Computed values

Within SCAN+rVV10, Ni2MgP2 (space group I4/mmm, no. 139) is found to have a DOS within ~0.4 eV of EF of 0.413 states/eV per atom. Within BEEF-vdW, neutral N in an interstitial position (N(i)) in CoUAs2 (space group P4/nmm, no. 129) (simulation box of 32 atoms) is found to have a DOS within ~0.4 eV of EF of 1.329 states/eV per atom, a near-EF spin polarization of 53.28 %, a total magnetization of the cell of 17.52 Bohr magnetons and a maximum atom-resolved spin moment of 1.683 Bohr magnetons. Within DFT-HSE06, Cu5AgNi (space group I4mm, no. 107) is found to have a DOS within ~0.4 eV of EF of 0.285 states/eV per atom. D019 Co3W was studied in SCAN+rVV10, where its DOS within ~0.4 eV of EF equals 0.571 states/eV per atom, its near-EF spin polarization equals 3.04 % and its maximum atom-resolved spin moment equals 0.692 Bohr magnetons. Al3Ir2La (space group Cmcm, no. 63) was studied in DFT-PBEsol, where its DOS within ~0.4 eV of EF equals 0.469 states/eV per atom, its Voigt–Reuss–Hill shear modulus equals 54.48 GPa, its Young's modulus E in the Hill approximation equals 143.6 GPa, its Hill-averaged Poisson ratio equals 0.318, its polycrystalline P-wave velocity equals 4.705 km/s and its transverse wave speed cT in a polycrystalline solid equals 2.430 km/s. Within r²SCAN+D3(BJ)-ATM, Te incorporated on the Se sublattice (Te(Se)) in 2H-niobium(IV) selenide (site fraction 1/16) (remark: doubtful: the cells may differ in a second way, such as a distortion that only some of them made, so their differences needn't come from the stated change) is found to have a DOS within ~0.4 eV of EF of 0.647 states/eV per atom. A neutral Au vacancy (site 1 of 7) in PdAu14In (space group Amm2) (32-atom cell) was studied in DFT-r2SCAN, where its DOS within ~0.4 eV of EF equals 0.269 states/eV per atom. Within SOGGA11, AlBa2 (space group I4/mmm, no. 139) (remark: doubtful: it relaxed to a cell whose proportions differ from the given one's by over 8%) is found to have a DOS within ~0.4 eV of EF of 1.003 states/eV per atom. Si substituting for O in rutile VO2 (space group P42/mnm) (12.5% Si) was studied in TM (remark: doubtful: the cells may differ in a second way, such as a distortion that only some of them made, so their differences needn't come from the stated change), where its DOS within ~0.4 eV of EF equals 0.415 states/eV per atom, its near-EF spin polarization equals 86.56 %, its total magnetization of the cell equals 8 Bohr magnetons and its maximum atom-resolved spin moment equals 2.007 Bohr magnetons. WMo2Ru5 (space group Fmm2) was studied in DFT-PBEsol, where its DOS within ~0.4 eV of EF equals 0.852 states/eV per atom. A neutral Ti vacancy (V(Ti)) (next to 8 Fe) in Fe2MnTi3 (space group P4/mmm, no. 123) (simulation box of 24 atoms) was studied in DFT-PBEsol, where its DOS within ~0.4 eV of EF equals 0.950 states/eV per atom, its near-EF spin polarization equals -33.99 % and its maximum atom-resolved spin moment equals 0.959 Bohr magnetons. Bi6TaO12 (space group R-3, no. 148) was studied in vdW-DF3-opt2 (remark: doubtful: a reported test of magnetic order or of stability may not show what is said of it), where its DOS within ~0.4 eV of EF equals 0.427 states/eV per atom. Bi incorporated on the Sn sublattice (Bi(Sn)) in D019 SnTi3 (space group P6_3/mmc, no. 194) (site fraction 1/6) was studied in HSEsol, where its DOS within ~0.4 eV of EF equals 0.806 states/eV per atom. Within optB86b-vdW, Al incorporated on the Ni sublattice (Al(Ni)) (site 5 of 6) in Ni6Pt3Co5 (space group P3m1, no. 156) (16.7% Al substitution) is found to have a DOS within ~0.4 eV of EF of 1.297 states/eV per atom, a near-EF spin polarization of -60.25 %, a total magnetization of the cell of 11.63 Bohr magnetons and a maximum atom-resolved spin moment of 1.796 Bohr magnetons. Within DFT-HSE06, a neutral S vacancy (V(S)) (site 1 of 2) in Mo3TiS2Te6 (space group P3m1, no. 156) (simulation box of 36 atoms) is found to have a DOS within ~0.4 eV of EF of 0.245 states/eV per atom. Within BLYP, Ca substituting for Zr in ZrTe (space group P-6m2) (1 in 18) is found to have a DOS within ~0.4 eV of EF of 0.505 states/eV per atom.